RPBE predicts that bcc W Σ5 (210)[001] symmetrical tilt grain boundary with Al impurity (solute concentration at the boundary of 1 atom/0.90 nm²) (remark: the same calculation in r2SCAN missed its lab check) has a solute segregation energy to the lowest-energy site from a substitutional site in bulk W (negative if bound) of -0.82 eV. DFT (PBEsol) predicts that P segregated to the coincidence interface between W(001) and TiN(001) (one solute per 0.80 nm² of interface, lattice-matched at 8:9 surface cells with a 45° twist, mismatch strain of -0.2% and -0.2% taken up by TiN) (remark: not checked against measurements; an idealized interface, with no sites tried inside the TiN) has a solute segregation energy to the lowest-energy site from a substitutional site in bulk W (negative if bound) of -2.70 eV.